NaCuNpCl6 (space group #163) / r2SCAN+U+rVV10 / field gradient Vzz (Na) -0.097 ×10²¹ V/m² / field gradient's asymmetry (Na) 0.00 / quadrupole coupling size (Na) 0.244 MHz / highest NQR line (Na) 0.122 MHz / field gradient Vzz (Cu) 0.22 ×10²¹ V/m² / field gradient's asymmetry (Cu) 0.00
Zr6AsSe2 (space group #58) / r2SCAN meta-GGA / states at the Fermi level 0.71 per eV per atom
CaMg6Al (space group #38) / r2SCAN meta-GGA / mean Bader basin volume (Ca) 15.8 Å³ / mean Bader basin volume (Mg) 21.5 Å³ / mean Bader basin volume (Al) 45.9 Å³
NbZnGa (space group #129) / r2SCAN meta-GGA / field gradient Vzz (Nb) -1.04 ×10²¹ V/m² / field gradient's asymmetry (Nb) 0.00 / quadrupole coupling size (Nb) 8.03 MHz / highest NQR line (Nb) 1.34 MHz / field gradient Vzz (Zn) -2.62 ×10²¹ V/m² / field gradient's asymmetry (Zn) 0.00
ZrIrGe2 (space group #71) / r2SCAN meta-GGA / interband ε2 (3 eV) 20 / interband ε2 (5 eV) 11
GaCrWO6 (space group #102) / r2SCAN+U / quadrupole coupling size (Cr) 2.43 MHz / highest NQR line (Cr) 1.30 MHz / field gradient Vzz (W) -11.2 ×10²¹ V/m² / field gradient's asymmetry (W) 0.70
Co5IrAl6 (space group #65) / r2SCAN meta-GGA / volume 12 Å³ per atom
K2HfZr2S6 (space group #12) / r2SCAN meta-GGA / energy of formation -1.8 eV per atom